RPBE against the same structure relaxed again gives D03 Fe$_3$Al (compare: structure) an E − E$_{ref}$ (RPBE, ref: lower-energy structure in the trial report) of 23 meV per atom.
PBEsol gives rhombohedral Sc$_3$InS$_6$ [R3] (temperature: 300) a largest principal value of the PBEsol BTE lattice thermal conductivity tensor at room temperature of 2.90 W m⁻¹ K⁻¹, an average lattice thermal conductivity of the isotopically pure crystal at room temperature (BTE, PBEsol) of 2.59 W m⁻¹ K⁻¹, a four-phonon scattering fraction for heat-carrying phonons at room temperature (BTE, PBEsol) of 7.6 %, a PBEsol BTE phonon MFP at 50% thermal conductivity accumulation at room temperature of 40.8 nm, a κ$_{lat}$ (a axis, 300 K, PBEsol BTE) of 2.42 W m⁻¹ K⁻¹ and a lattice thermal conductivity along the b axis at room temperature from the Boltzmann transport equation with PBEsol of 2.42 W m⁻¹ K⁻¹.
r2SCAN predicts that monoclinic TiGeSi [C2/c] has a bulk modulus of 135 GPa.
an independent-particle absorption spectrum (r2SCAN, shifted to G0W0's gap) predicts that cubic ordered Mg$_{0.75}$Hg$_{0.25}$Te [P$\bar{4}$3m] has a calculated blueshift of the optical absorption onset from the electronic band gap of 0.02 eV, a birefringence at 589 nm of 0.000 and an index of refraction at 589 nm of 2.60.
r2SCAN gives hexagonal ZrMn$_6$GaSn$_5$ [P$\bar{6}$m2] a bulk modulus of 70 GPa.
r2SCAN predicts that cubic AcN [Fm$\bar{3}$m] has an E$_{form}$ of -1.29 eV per atom.
Boltzmann equation in r2SCAN+rVV10 gives tetragonal AgIn$_3$P$_2$Te$_2$ [P$\bar{4}$m2] a coherence fraction κ$_C$/(κ$_P$ + κ$_C$) at room temperature from r2SCAN BTE calculations of 3.93 %, a max/min LTC anisotropy at room temperature (DFT-r2SCAN + BTE) of 2.48, a lattice thermal conductivity along the least conductive direction at room temperature (BTE, r2SCAN) of 0.99 W m⁻¹ K⁻¹, a mean relative phonon linewidth at room temperature (BTE, r2SCAN) of 3.48 % and a mean phonon thermal conductivity κ$_{ph}$ at room temperature calculated using r2SCAN with van der Waals corrections of 1.97 W m⁻¹ K⁻¹.
r2SCAN predicts that the (211) facet of tetragonal Zr$_2$N [P4$_2$/mnm] has a surface energy γ of 2.19 J/m².
r2SCAN gives triclinic Na$_6$GaNb$_3$Si$_6$O$_{24}$ [P1] an atomic volume of 12.6 Å³/atom.
strained cells' levels (r2SCAN, without spin-orbit coupling) predicts that Mg(OH)F [Pnma] has a hole deformation potential Ξ$_h$ of 1.6 eV.
DD-r2SCANH with spin-orbit coupling gives trigonal Na$_2$Sn$_4$O$_9$ [P$\bar{3}$c1] a DD-r²SCANH direct–fundamental gap difference E$_g$,dir − E$_g$ of 0.02 eV.
r2SCANh predicts that hexagonal LuGaO$_3$ [P6$_3$cm] has an E$_{form}$ of -3.02 eV per atom.